Computed values

We ran DFT (PBEsol) on the (10-10) surface plane of NiRhP [P-62m] (d_slab = 5.1 Å) and found that its surface energy σ is 1.83 J/m².
We ran PBEsol+D3 on the (100) surface of Cd2Hg3Te5 [Imm2] (6.9 Å film) and found that its calculated band gap is 1.28 eV.
We ran r2SCAN meta-GGA on iodine replacing selenium (site 2 of 3) in CdMg₂Se₃ [Cc] (1 of 18 replaced) and found that its a is 7.425 Å, its lattice constant b is 12.84 Å, its c-axis length is 7.450 Å, its ⟨d_NN⟩ (dopant site, 4-fold coordination) is 2.986 Å and its relative change in volume per atom is 2.842 %.
We ran MACE-MPA-0+D3(BJ) (machine-learned potential) on bismuth replacing tellurium (site 2 of 2) in Mo₂SSe₂Te [Cm] (1 of 4 replaced) and found that its ΔE_sub is 1.02 eV.
We ran PBEsol+D3(BJ) on AgTeCl6 [Fm-3m] and found that its DOS within ~0.4 eV of E_F is 0.237 states/eV per atom.
We ran PET-OMat-S (machine-learned potential) on MnUBa₂S₄O₂ [I4/mmm] and found that its highest zone-center phonon frequency of the computed cell is 721.9 cm^-1.
We ran HSEsol on a neutral tellurium monovacancy in Cu₂Te [C2/m] (supercell of 24 atoms) and found that its DOS within ~0.4 eV of E_F is 0.197 states/eV per atom.
We ran r2SCAN meta-GGA on Cu₆Sc₅Mg [Immm] and found that its average volume per atom is 16.7 Å3/atom.
We ran PET-OMat-S (machine-learned potential) on antimony replacing selenium in ordered SrSe₀.₈Te₀.₂ [I4/m] (1 of 16 replaced) and found that its ΔE_sub is 2.90 eV.
When a neutral C interstitial in Sr2MgIr4Ge3 [P-4m2] (30-atom cell) is calculated with r2SCAN meta-GGA, the largest atomic shift in the host crystal is 0.549 Å.
When Al₃Ga₃SbP₂As₃ [Cm] is calculated with DFT-LDA, the ΔH_mix relative to GaAlPAs (R3m) and GaAlSbAs (R3m) is 0.260 meV per atom.
We ran DFT-LDA on Ga₂InB₂Sb₅ [R3m] and found that its DOS within ~0.2 eV of E_F is 0.087 states/eV per atom.